First-principles data

Within r2SCAN meta-GGA, tetragonal Cs$_2$Au$_2$Sn [I4/mmm, no. 139] is found to have a net magnetization of 0.00 μ_B/atom.
trigonal Al$_2$SnSi$_2$ [P3, no. 143] was studied in r2SCAN meta-GGA, where its net magnetization equals 0.00 μ_B/atom.
monoclinic LiLuZnWO$_6$ [P2$_1$, no. 4] was studied in r2SCANh, where its net magnetization equals 0.00 μ_B/atom.
Within r2SCAN meta-GGA, triclinic LiTaWN$_4$ [P$\bar{1}$, no. 2] is found to have a net magnetization of 0.00 μ_B/atom.
monoclinic CuSnO$_3$ (copper stannate) [P2$_1$, no. 4] was studied in r2SCAN+rVV10, where its net magnetization equals 0.00 μ_B/atom.
Within r2SCAN+rVV10, Hf3O5(O2) [P21/m] is found to have a net magnetization of 0.00 μ_B/atom.
rhombohedral MnPt$_2$B [R3m, no. 160] was studied in r2SCAN meta-GGA, where its net magnetization equals 0.00 μ_B/atom.
Within r2SCAN+U, monoclinic LiCuO$_2$ [C2/m, no. 12] is found to have a net magnetization of 0.00 μ_B/atom.
Within r2SCAN meta-GGA, cubic BaCaS$_2$ [Fd$\bar{3}$m, no. 227] is found to have a net magnetization of 0.00 μ_B/atom.
Within r2SCAN meta-GGA, orthorhombic La$_2$Co$_2$In [Cmmm, no. 65] is found to have a net magnetization of 0.00 μ_B/atom.
Within r2SCAN meta-GGA, tetragonal AlAsO$_4$ (aluminum arsenate) [P$\bar{4}$2$_1$m, no. 113] is found to have a net magnetization of 0.00 μ_B/atom.
Within r2SCAN+U+rVV10, tetragonal FeZrF$_7$ [P4/mbm, no. 127] is found to have a net magnetization of 0.00 μ_B/atom.
Within r2SCAN+U, monoclinic SrAcFeTaO$_6$ [Pc, no. 7] is found to have a net magnetization of 0.00 μ_B/atom.
Ni2IrO5 [C2/c] was studied in r2SCAN+U, where its net magnetization equals 0.29 μ_B/atom.
Within r2SCAN meta-GGA, orthorhombic W$_4$Zn$_3$ [Fmmm, no. 69] is found to have a net magnetization of 0.00 μ_B/atom.
Within r2SCAN+rVV10, trigonal Zn$_2$Nb$_2$Se$_5$ [P3, no. 143] (remark: the magnetic order is undecided) is found to have a net magnetization of 0.07 μ_B/atom.
Within r2SCAN meta-GGA, monoclinic Ba$_2$MoSnAs$_4$ [Cm, no. 8] is found to have a net magnetization of 0.00 μ_B/atom.
Within GGA-PBEsol, tetragonal AgSbS$_2$ (silver antimony sulfide) [P4$_1$22, no. 91] is found to have a net magnetization of 0.00 μ_B/atom.
CaAgSi [Imm2] was studied in r2SCAN meta-GGA, where its net magnetization equals 0.00 μ_B/atom.
Within r2SCAN+rVV10, monoclinic IrWO$_5$ [P2$_1$/c, no. 14] is found to have a net magnetization of 0.00 μ_B/atom.
tetragonal Ba$_3$La$_2$Sb$_4$ [I4/mmm, no. 139] was studied in r2SCAN meta-GGA (remark: the magnetic order is undecided), where its net magnetization equals 0.07 μ_B/atom.
Within r2SCAN+rVV10, SbTe3 [P1] is found to have a net magnetization of 0.00 μ_B/atom.
Within r2SCAN meta-GGA, D019 TiCo$_3$ is found to have a net magnetization of 0.80 μ_B/atom.
NaLiPdSe2 [Cmc21] was studied in r2SCAN+rVV10, where its net magnetization equals 0.00 μ_B/atom.